DFT results

r2SCAN ΔSCF on HSE06 geometries predicts that a Hf atom (bonded to 7 O at 2.04 to 2.25 Å; 4.9 Å into the amorphous HfO2 from the SiO2/HfO2 interface nearest the channel's lower face) in a stack of HfO2/nitrided SiO2 on Si(001) (remark: atoms' shifts narrowly missed their lab check; one small model of the interface; a final state kept from drawing electrons into an empty level; the frozen core made Hf's shifts 21% too large in test molecules) has a ΔBE(Hf 4f) vs. the amorphous HfO₂ interior mean of 0.15 eV.
ωB97X-D3(BJ) predicts that MoO(CH₃)Cl₃ + Al(CH₃)₃ → MoO(CH₃)₂Cl₂ + Al(CH₃)₂Cl (gas-phase ligand exchange) has a molar reaction entropy ΔrS at T = 298 K and p = 1 bar of 4.0 J/(mol K) and a ZPE correction to ΔH_rxn of 5.5 kJ/mol.
rev-vdW-DF2 gives SiH2Cl2 adsorbed on Si-terminated C54-TiSi2(111) precovered with 4.4 CH3CH(CH3)O per nm² (1.36 nm² cell) (remark: the search may have missed a lower arrangement of the layer; a rough estimate, and no saddle) a barrier to passage of the molecule through the surface layer, measured from the gas phase of 1.20 eV.
r2SCAN+rVV10 predicts that a regular Si-O bond near the interface of orthorhombic Hf₀.₅Zr₀.₅O₂(100) on amorphous SiO₂ (0.1 Å into the amorphous SiO2 from interface 2, total charge 0, reaction: among the atoms of Si-O + H2, a step that breaks Si-O and H-H and forms Zr-O, Si-H and O-H) (remark: one path at one site in one model; a more direct path may be much lower; not checked against measurements) has an ETS relative to neutral site + H₂(g) of 2.49 eV.
PBEsol ΔSCF on r2SCAN+rVV10 geometries gives an N atom (bonded to 2 H and N, and to Ga of the surface) of intact adsorbed N2H4 on bare, unpassivated (110) In₀.₅Ga₀.₅As (coverage 0.69 per nm²) (remark: its lab check passed, but had no case like this; the alloy is an ordered stand-in) a BE(N 1s) relative to E_vac of the surface prior to adsorption (single-line experimental calibration) of 405.66 eV.
PBEsol on HSE06 geometries gives a Cu atom occupying a Si lattice site (CuSi) in beta-SiC (3C polytype, charge +1, spin 1, about C3v symmetry, nucleus: Cu with 4 C at 2.00 to 2.03 Å, part of the defect and with the most spin) (remark: not checked against measurements) a ⁶³Cu NQCC (eQV_zz/h) of -39.2 MHz.
PBEsol gives the band of the O-H stretch of OH bonded to Si (one mode per cell) at the reacting site after the step O-HfBr3* + H → O-HfBr2* + HBr (earlier: HfBr4 binds at O-H and loses Br as HBr) on α-cristobalite SiO₂(101) surface with 4.9 single silanol groups per nm² (1.6 nm² cell) (remark: the product may have lower forms) a mean bond length ⟨r⟩ of the stretching bonds of 0.972 angstrom.
harmonic transition-state theory on optB88-vdW//rev-vdW-DF2 gives the reaction Co(CO)4* → Co(CO)3* + CO* on Al/Co-terminated CoAl(110) precovered with 17.6 Co per nm² (0.91 nm² cell) (remark: the same calculation in rev-vdW-DF2 missed its lab check on clean surfaces' barriers; may be too fast, as any rise to the separated fragments isn't counted) a log10 γ at 300 °C, γ = reaction probability per gas-surface collision of 0.0.
r2SCAN on HSE06 geometries predicts that F on O's site in ZrSiO4 (space group I41/amd) (charge 0, spin 1/2, about Cs symmetry, nucleus: Zr with 7 O at 2.12 to 2.34 Å, with the most spin) (remark: not checked against measurements; this charge is never the stable one) has an e²qQ/h (⁹¹Zr) of 14.7 MHz.
r2SCAN on HSE06 geometries gives a Sc–vacancy defect pair (ScAl–VAl) in wurtzite AlN (charge -2, spin 1/2, about C1 symmetry, nucleus: N with 3 Al at 1.87 to 1.89 Å, with the most spin) (remark: in a test radical the isotropic part was over 25% off the all-electron value) an isotropic hyperfine parameter A_iso of ¹⁴N of 50.8 MHz and a ¹⁴N anisotropic hyperfine constant b (A∥ = a + 2b) of 35.9 MHz.
rev-vdW-DF2 predicts that the reaction SiH₄* → SiH₃* + H* on Si-terminated MnP-type RhSi(011) (axes b < a < c) precovered with 15.2 Si per nm² (1.58 nm² cell) (remark: this method missed its lab check on clean surfaces' barriers; it binds differently on the clean surface) has a ΔETS relative to the clean surface (gas-phase reference for both) of 0.72 eV.
r2SCAN + Kubo-Greenwood on PBEsol geometries gives random substitution of aluminum by zirconium in NiAl (space group Pm3̄m, No. 221) (2.8 per 100 lattice sites, or 6% of the Al sites, atoms at rest, averaged over directions) a residual resistivity ρ0 of 24.5 μΩ cm and a ratio of residual resistivity ρ0 to defect content of 8.7 μΩ cm per % of sites.